DFT results

Q: What does r2SCAN+rVV10 with dielectric-dependent hybrid r2SCAN band edges give for an InGaAs2(001) [zincblende (100)]/InP(100) junction, lattice match 2 (remark: not checked against measurements)?
A: The hole barrier from InGaAs2 into InP is 0.50 eV and the electron barrier from InP into InGaAs2 is -0.45 eV.

Task: estimate the r2SCAN+rVV10 with HSE06 band edges result for a hexagonal Si3N4(11-20)/HgCdO2(010) junction.
Answer: hole barrier from Si3N4 into HgCdO2 0.83 eV and electron barrier from HgCdO2 into Si3N4 4.77 eV